At the DD-PBE0 on HSE06 geometries level, a pair made of sulfur substituting for oxygen and fluorine substituting for oxygen in baddeleyite-type HfO$_2$ (charge 0, spin 1/2, on the O site with 3 Hf at a mean 2.08 Å and the O site with 3 Hf at a mean 2.08 Å, about C1 symmetry, nucleus: Hf with 5 O at 2.12 to 2.20 Å, 1 F at 2.30 Å and 1 S at 2.40 Å, with the most spin) (remark: this charge is never the stable one) shows a net spin on the atom (in its Voronoi cell) of 0.360 electrons. At the PBEsol on HSE06 geometries level, F on C's site next to Ga on Si's site in 4H-SiC in P63mc (4H polytype, charge +1, spin 1/2, on the hexagonal site of Si and the quasi-cubic site of C, about C1 symmetry, nucleus: F with 2 Si at 1.87 to 1.88 Å, part of the defect, 2.57 Å from the atom with the most spin) (remark: this charge is never the stable one) shows a net spin on the atom (in its Voronoi cell) of 0.113 electrons.